Calculated properties

Within r2SCAN ΔSCF on r2SCAN+rVV10 geometries, a surface Ru atom (bonded to O and 9 Ru, and to Si of the adsorbate; 1.1 Å below the adsorbate-free surface's top heavy atom) beside the adsorbed product of the step Si2Cl6 → SiCl3* + SiCl3* (SiCl3 = trichlorosilyl) on (2×2)-O_hcp/Ru(0001) at θ_O = 0.25 (adsorbed at an areal density of 0.99/nm²) (remark: its lab check passed, but had no case like this; the product may have lower forms) is found to have a BE(Ru 3d5/2) relative to the Fermi edge with single-line experimental calibration of 280.03 eV, a binding energy offset of the ruthenium 3d5/2 photoemission peak from the substrate's own peak of 0.04 eV, an initial-state contribution to the Ru 3d5/2 core-level shift relative to the substrate peak of -0.04 eV and a final-state contribution to the Ru 3d5/2 core-level shift relative to the substrate peak of 0.08 eV. the reactant complex of the gas-phase abstraction Cu(hfac)(vtms) + CH3 → Cu(Si(CH2)(CH3)2(CHCH2))(hfac) + CH4 (doublet; hfac: hexafluoroacetylacetonate, vtms: vinyltrimethylsilane, SiC5H12) was studied in ωB97X-D3(BJ), where its entropy relative to the separated reactants at 298 K and 1 bar equals -139.0 J/(mol K), its copper–carbon interatomic distance for the additional bond joining the reactants equals 1.96 Å, its Cu-C Mayer bond order (extra bond between the reactants) equals 0.98, its Hirshfeld group charge Q of the atoms originating from the first reactant equals 0.19 e and its summed atomic spin populations Σρ_spin of the reactant 1 fragment equals 0.66. Zn+Sn co-substituted rocksalt AlN (cation-site fractions: 25% Zn, 25% Sn) (zero pressure, one Al24Zn12Sn12N48 SQS) was studied in r2SCAN meta-GGA (remark: the same calculation in r2SCAN+rVV10 missed its lab check), where its E − Ewz equals 475.3 meV per formula unit. Within DD-PBE0 on HSE06 geometries, the Bi–vacancy pair (E center) in diamond cubic Si (Fd-3m) (charge -1, spin 1, about C3v symmetry, nucleus: Si with 4 Si at 2.36 to 2.37 Å, 2.36 Å from the atom with the most spin, mean of 6 alike) (remark: the isotropic part lacks core polarization) is found to have an A_iso(²⁹Si) of -4.74 MHz and an A_dip(²⁹Si) (A∥ = A_iso + 2A_dip) of -1.95 MHz. Within optB88-vdW//rev-vdW-DF2, the reaction SiH3N(CH3)2* → SiH2N(CH3)2* + H* on Si-terminated NiSi2(111) precovered with 7.8 CO per nm² (1.15 nm² cell) (remark: the same calculation in rev-vdW-DF2 missed its lab check on clean surfaces' barriers; the layer has a lower arrangement that the search missed; the layer is metastable; it binds differently on the clean surface) is found to have a transition-state energy relative to that on the clean surface, both referenced to the gas phase of 0.66 eV. Ia-3 In2O3 with 9.5×10²⁰ Ce atoms/cm³ occupying 3.12% of the In positions (uncharged dopants in a regular array, each next to 6 oxygen atoms, r2SCAN lattice as before doping, point symmetry 2 at the dopant, SOC ignored) was studied in TASK on r2SCAN geometries (remark: not checked against measurements; another form is close in energy, and other methods may prefer it; dopant states pin the Fermi level, so the carrier count is an estimate), where its mean energy of the minority-spin Ce f level in the conduction band (above the valence band edge) equals 4.81 eV, its bottom of the minority-spin Ce f level in the conduction band (above the valence band edge) equals 4.63 eV, its top of the minority-spin Ce f level in the conduction band (above the valence band edge) equals 5.14 eV, its filling of the minority-spin Ce f level in the conduction band equals 0.0 % and its share on Ce of the minority-spin Ce f level in the conduction band equals 88 %. the gas-phase reaction GeH4 + (CH3)3CNH2 → GeH3NHC(CH3)3 + H2 was studied in ωB97M-V//ωB97X-D3(BJ) (remark: this method missed its lab check on activation energies), where its activation enthalpy at 298 K relative to the separated reactants on the singlet surface equals 194.0 kJ mol⁻¹. Within B3LYP-D4/C-PCM with no outer waters, aqueous [Au(CH2N5)2]⁻ (linear, singlet, ligand bound by 2 ring N; ligand, in any protonation state: 5-aminotetrazolate) is found to have a highest vibrational wavenumber in the harmonic approximation of 3653 cm-1. A Cd substitutional on Si in quartz (SiO2) (P3221) (charge +2, spin 2, about C2 symmetry, nucleus: Si with 4 O at 1.60 to 1.63 Å, 3.59 Å from the atom with the most spin, mean of 2 alike) was studied in HSE06 hybrid DFT (remark: a lower, rearranged state exists; the ground state is unsure), where its N↑ − N↓ in the atom's Voronoi cell equals 0.000 electrons and its integrated p spin density inside the atomic PAW sphere equals -0.001 electrons. gaseous Ta(tBu)F4 (name: (tert-butyl)tetrafluorotantalum) was studied in G0W0@ωB97X-D3(BJ)//ωB97X-D3(BJ) (remark: not checked against measurements), where its EB of occupied level 7 (numbered from the HOMO, degenerate levels grouped) equals 14.8 eV, its EB of occupied level 8 (numbered from the HOMO, degenerate levels grouped) equals 15.2 eV, its EB of occupied level 9 (numbered from the HOMO, degenerate levels grouped) equals 15.6 eV, its EB of occupied level 10 (numbered from the HOMO, degenerate levels grouped) equals 15.7 eV, its EB of occupied level 11 (numbered from the HOMO, degenerate levels grouped) equals 15.7 eV and its EB of occupied level 12 (numbered from the HOMO, degenerate levels grouped) equals 16.2 eV. A complex of a Ga substitutional on Hf and a vacancy on the O sublattice in ordered Hf0.5Zr0.5O2 (Pc) (polar orthorhombic phase, Hf and Zr in alternate (001) planes, charge +2, spin 1/2, on the O site with 2 Hf and 1 Zr at a mean 2.11 Å, about C1 symmetry, nucleus: Ga with 5 O at 1.88 to 2.12 Å, part of the defect, 2.01 Å from the atom with the most spin) was studied in HSE06 hybrid DFT, where its N↑ − N↓ in the atom's Voronoi cell equals -0.009 electrons, its atomic s spin population ρs (PAW sphere) equals -0.004 electrons, its integrated p spin density inside the atomic PAW sphere equals -0.008 electrons and its Nd↑ − Nd↓ in the atom's PAW sphere equals -0.001 electrons. Within r2SCAN molecular dynamics, the recoil ejection of Br from the surface of surface of amorphous InGaZnO4, initially bare, with 1.7 HBr per nm² added (single trajectory, Br bonded to 1 surface Ga atom and 0.52 Å lower than the highest atom, given 4.917 eV of kinetic energy along the outward normal, 1.16 nm² supercell, T = 0 K) (remark: a learned potential made the glass) is found to have a normal component of the Br kinetic energy after 176.8 fs of 0.64 eV. The reaction Si-O + HF → Si-F + H-O of one molecule with one Si-O bond in amorphous-phase CaMgSi2O6 (one typical bond, r(Si–O) = 1.67 Å, CN(attacked Si) = 4 O, CN(leaving O) = 2 Si + 1 Ca, θ at O = 88°, 111° relative to the bond) was studied in PBE0-D3(BJ) on r2SCAN+rVV10 geometries (remark: the same calculation in r2SCAN+rVV10 missed its lab check on reaction energies; a learned potential made the glass; other bonds change too; the search is unsure in glasses with a metal), where its energy of reaction from the separated gas molecule and glass, negative when energetically favored equals -0.22 eV. Within HSE06 on r2SCAN geometries, an O atom (bonded to 2 Ga and 1 Zn; 2.75 Å from the defect) at an O vacancy (charge 0; the missing O was bonded to 2 Ga and 1 Zn; nearest metals Ga at 1.5 Å, Ga at 1.6 Å, Zn at 1.6 Å, Zn at 3.7 Å and Ga at 3.8 Å) in amorphous Ga-Zn-O with Ga:Zn = 2:1 (remark: such values missed their lab check; a learned potential made the glass) is found to have a C_Q (e²qQ/h) of ¹⁷O of 5.47 MHz. Within HSE06 on r2SCAN geometries, an In atom (neighbours O at 2.08, 2.08, 2.16 and 2.29 Å; H at 1.81 Å; nearest metal In at 2.99 Å; 1.81 Å from the defect) at an O vacancy with one H 2.7 Å away (charge 0; as H on metal; the missing O was bonded to 3 In; the metals nearest to the vacant site are In at 1.7 Å, Zn at 2.4 Å, In at 2.5 Å, Zn at 2.5 Å and Zn at 3.2 Å) in amorphous In-Zn-O with In:Zn = 2:1 (remark: a learned potential made the glass; the structure isn't a minimum in HSE06; it may ionize in a larger cell; this form is never the stable one in HSE06) is found to have a s contribution to the local spin moment in the PAW sphere of -0.005 electrons, a p component of the local spin magnetization in the PAW sphere of 0.003 electrons and a d component of the site-projected spin magnetisation (PAW sphere) of 0.010 electrons. Within r2SCAN on HSE06 geometries, N on O's site next to Sn on Hf's site in monoclinic HfO2 (P21/c) (charge +2, spin 1/2, on the O site with 3 Hf at a mean 2.08 Å, about C1 symmetry, nucleus: O with 3 Hf at 2.05 to 2.11 Å, 2.71 Å from the atom with the most spin) is found to have a ¹⁷O quadrupolar coupling constant CQ of -0.76 MHz and a N↑ − N↓ in the atom's Voronoi cell of 0.031 electrons. Within G0W0@ωB97X-D3(BJ)//ωB97X-D3(BJ), gaseous GaMe2(GeH3) (name: (germyl)dimethylgallium) (remark: not checked against measurements) is found to have an EB of occupied level 2 (numbered from the HOMO, degenerate levels grouped) of 10.1 eV, an EB of occupied level 3 (numbered from the HOMO, degenerate levels grouped) of 11.8 eV, an EB of occupied level 4 (numbered from the HOMO, degenerate levels grouped) of 13.9 eV, an EB of occupied level 5 (numbered from the HOMO, degenerate levels grouped) of 14.0 eV, an EB of occupied level 6 (numbered from the HOMO, degenerate levels grouped) of 17.9 eV and an EB of occupied level 7 (numbered from the HOMO, degenerate levels grouped) of 21.9 eV. Within r2SCAN meta-GGA, migration of the W interstitial in Ti2AlC (P63/mmc) is found to have a W magnetic moment in the lowest-energy configuration of 0.06 μ_B, a defect-induced volume change upon relaxation, lowest-energy state of 11.6 Å³, a d_min(W-C) in the lowest-energy configuration of 2.08 Å and a d_min(W-Ti) in the lowest-energy configuration of 2.62 Å. Within r2SCAN+rVV10, TiO2 in the anatase structure with 1 interstitial B accompanying 3 B-for-Ti substitution per 16 formula units (most stable configuration found, fully relaxed cell) (remark: this method missed its lab check; the rutile cell can't hold a distortion that may lower it; these methods wrongly put other TiO2 phases below rutile) is found to have a ΔE_tot w.r.t. the rutile-type phase of 60.5 meV per formula unit. A complex of a Hf substitutional on Ga and a vacancy on the Ga sublattice in beta-Ga2O3 (charge -1, spin 1/2, on the Ga site with 4 O at a mean 1.84 Å and the Ga site with 4 O at a mean 1.84 Å, about Cs symmetry, nucleus: Ga with 6 O at 1.93 to 2.11 Å, 1.99 Å from the atom with the most spin, mean of 2 alike) was studied in HSE06 hybrid DFT (remark: this charge is never the stable one), where its CQ(⁶⁹Ga) equals 10.7 MHz, its quadrupole asymmetry parameter equals 0.25, its N↑ − N↓ in the atom's Voronoi cell equals -0.007 electrons, its atomic s spin population ρs (PAW sphere) equals -0.005 electrons, its integrated p spin density inside the atomic PAW sphere equals -0.008 electrons and its Nd↑ − Nd↓ in the atom's PAW sphere equals 0.001 electrons. A surface O atom (bonded to Si, and to Hf of the adsorbate; 0.2 Å above the adsorbate-free surface's top heavy atom) beside reacted HfCp(NMe2)3 (turned into C11H24HfN3 (with H from the slab, on O)) on Si3N4(0001) (β phase, OH: 6.0 nm⁻², NH: 6.0 nm⁻²) (adsorbed at an areal density of 0.67/nm²) was studied in r2SCAN ΔSCF on r2SCAN+rVV10 geometries (remark: its lab check passed, but had no case like this; the surface is metastable, as it has a lower form; other products may be lower), where its O 1s core ionization energy (relative to the vacuum level of the surface with no adsorbate, calibrated using one experimental peak) equals 535.51 eV. SiH3SiHSiH3 on the Ni-terminated (100) surface of δ-Ni2Si (axes b < a < c) bearing 13.4 Si atoms per nm² (surface cell area 1.05 nm²) was studied in r2SCAN+rVV10//rev-vdW-DF2 (remark: the same calculation in rev-vdW-DF2 missed its lab check on clean surfaces; the surface itself rearranges; a bond is so stretched that an adsorbate may be little more than its pieces; an adsorbed state may be short-lived; the clean surface was searched harder than the layer), where its adsorption energy penalty vs. the clean surface (positive = weaker binding) equals 2.99 eV. Within G0W0@ωB97X-D3(BJ)//ωB97X-D3(BJ), gaseous SnH(NMe2) (name: (dimethylamido)hydridotin) is found to have an EB of occupied level 1 (numbered from the HOMO, degenerate levels grouped) of 8.6 eV. Cl occupying Mo sites at the coincidence-lattice interface of tetragonal MoSi2(110) against N-terminated TaN(0001) (WC structure) (most energetically favourable site, 1 impurity atom per 0.71 nm², cell matching 4:9, misorientation 0.1°, strain on TaN 2.8%/2.5%) was studied in r2SCAN meta-GGA (remark: an idealized interface, with no sites tried inside the TaN), where its smallest Cl-Si spacing around the Cl solute equals 2.21 Å, its smallest Cl-Mo spacing around the Cl solute equals 2.35 Å, its smallest Cl-N spacing around the Cl solute equals 2.42 Å, its Q_Bader(Cl solute) equals -0.72 e and its chlorine solute atomic volume from Voronoi analysis equals 15.4 Å³. Within HSE06 hybrid DFT, interstitial O in MgO (Fm-3m) (net spin 1 μB at charge -1 and 0 μB at charge -2) (remark: one charge is never the lowest (negative U)) is found to have a double acceptor level (-2/-1) above Ev of 4.75 eV and a double acceptor level (-2/-1) below Ec of 1.79 eV. Co diffusion via vacancies in PtAl2 (Fm-3m) (Al-site substitutional–vacancy pair, vacancy also on the Al site) was studied in r2SCAN meta-GGA (remark: not checked against measurements), where its Eb(solute–vacancy), with Eb > 0 for attraction equals 0.13 eV. Within r2SCAN molecular dynamics, one impact of a neutral 5 eV Cl atom on clean (100) surface of TiN (normal incidence, on a line 1.08 Å from N at the top and 1.12 Å from Ti 0.2 Å below the top, slab at 0 K, depth measured down from the highest host atom, negative above it) (remark: one trajectory, not a mean) is found to have a projectile kinetic energy at 1.3 fs of 7.83 eV, a projectile kinetic energy at 10.8 fs of 8.19 eV, a projectile kinetic energy at 20.3 fs of 7.55 eV, a projectile kinetic energy at 34.3 fs of 1.02 eV, a projectile kinetic energy at 58.7 fs of 2.14 eV and a projectile kinetic energy at 75.8 fs of 2.86 eV. Within r2SCAN+rVV10 on rescaled rev-vdW-DF2 geometries, outward transport of fluorine atoms at the ZrSi2 (021) facet terminated by silicon (axes c < a < b, the most weakly bound atom of an adsorbed layer of 4.9 F atoms/nm² (3 per cell), with the others left on the surface, from its most stable site up to 2.58 Å deep to that on the surface) (remark: not checked against measurements; metastable, as a structure with another adatom moved lies lower; the saddle leads to a state with another adatom moved; not the effective barrier, as the route passes a lower minimum that would trap the atom) is found to have an ETS − EIS without zero-point energy of 0.88 eV. An In atom (neighbours O at 2.10, 2.11, 2.11, 2.15 and 2.21 Å; nearest metal Ga at 3.04 Å; 4.73 Å from the defect) at an O vacancy holding one H (charge 0; as H on metal; the missing O was bonded to 1 In and 2 Ga; nearest metals Ga at 1.7 Å, In at 2.2 Å, Ga at 2.8 Å, Ga at 2.8 Å and Ga at 3.3 Å) in amorphous InGaZnO_x (In/Ga/Zn molar ratio 1/3/2) was studied in HSE06 on r2SCAN geometries (remark: not checked against measurements; a learned potential made the glass; this method's Ga and In couplings were 30 to 70% too small in two measured radicals; the isotropic part lacks core polarization; this form is never the stable one in HSE06), where its a_iso(¹¹⁵In) equals 64.8 MHz, its ¹¹⁵In hyperfine coupling tensor principal component (smallest in magnitude) equals 63.4 MHz, its ¹¹⁵In hyperfine coupling tensor principal component (intermediate in magnitude) equals 63.8 MHz and its largest-magnitude eigenvalue of the In-115 hyperfine matrix equals 67.2 MHz. Within optB88-vdW on rev-vdW-DF2 geometries, an ordered monolayer of the alcohol C8H18O (R-OH → RO* + ½ H2, R = octyl) on Ir(111) (clean surface) (packing density 5.24 molecules/nm², 1 per supercell) (remark: not checked against measurements; noisy by about 0.05 eV) is found to have a surface work function prior to functionalisation of 5.77 eV. the gas-phase electron-impact process NbF5·thf + e⁻ → NbF5 + thf⁺ + 2 e⁻ (thf: tetrahydrofuran) was studied in r2SCAN-D4//ωB97X-D3(BJ) (remark: not checked against measurements), where its thermodynamic threshold (T = 0 K) equals 10.05 eV. CH2CHCH2O(ads) on Ni(111) was studied in RPBE//rev-vdW-DF2 (remark: the same calculation in rev-vdW-DF2 missed its lab check), where its reaction energy to form it from the gases CH4, H2O and H2 equals 4.35 eV.